Computed values

We ran mBEEF on tetragonal CGe4Pb [#119] (under 3 GPa pressure) and found that its volume per atom is 20.4 Å3/atom.
When triclinic ordered SnSi0.75Ge0.25Se3 [#1] is calculated with rVV10, the conduction-band effective mass is 0.91 m_e.
We ran DFT-r2SCAN on monoclinic Ag3GaIn2O6 [#12] and found that its formation energy is -1.29 eV/atom.
When rhombohedral Ce2FeKO6 [#148] is calculated with CHGNet 0.3.0+D3(BJ) (machine-learned potential), the lowest zone-center optical phonon frequency (negative if imaginary) is 57.53 cm^-1.
We ran PET-OMat-S (machine-learned potential) on rhombohedral CaNi4O8 [#166] (under uniaxial strain of -1% in the [0001] direction) (remark: without LO-TO splitting) and found that its highest Γ-point phonon frequency is 620 cm^-1.
We ran DFT-r2SCAN on φ-AgIn2 (-3% biaxial strain parallel to (001), zero out-of-plane strain) (remark: doubtful: the k-mesh, or the interpolation on it, may be too coarse) and found that its energy relative to the unstrained structure is 20.51 meV per atom.
When monoclinic B2F2OPbS2 [#8] is calculated with r2SCAN+rVV10, the conduction-band effective mass is 1.01 m_e.
We ran DFT-HSE06 on Ag2InO4 [I41/a] and found that its computed bandgap is 0.00 eV.
When orthorhombic Cu3F2Se [#71] is calculated with DFT-PBEsol, the DOS within ~0.2 eV of E_F is 0.248 states/eV per atom.
We ran r2SCAN-L on ScZrN [P-6m2] and found that its formation energy is -1.34 eV/atom.
We ran DFT-r2SCAN on orthorhombic B2C2Mg [#58] (under 20 GPa pressure) and found that its computed bandgap is 1.00 eV.
We ran r2SCAN+D3(BJ) on Sn4S6TeSe [P1] (remark: doubtful: the cell and its end members may not have kept one structure) and found that its mixing energy relative to Sn2S3Se and Sn2S3Te in the P-1 structure is 7.921 meV per atom.
We ran DFT-PBEsol on monoclinic ordered AgAlSe1.5Te0.5 [#5] ((001) biaxial strain, ε = -3%) and found that its volume per atom is 24.7 Å3/atom.
When InAlSe2 [I4/mcm] is calculated with PET-OMAD-S (machine-learned potential), the volume per atom is 24.7 Å3/atom.
We ran DFT-r2SCAN on tetragonal ordered Hg0.5Zn0.5SnBi2 [#82] and found that its a-axis lattice constant is 6.632 angstrom, its unit-cell edge length c is 13.31 angstrom, its mass per unit volume is 7.601 g/cm3 and its nearest-neighbor distance averaged over all atoms is 2.809 angstrom.
When rhombohedral As2GeSTe3 [#160] is calculated with r2SCAN+rVV10 (remark: without LO-TO splitting), the highest Γ-point phonon frequency is 234 cm^-1.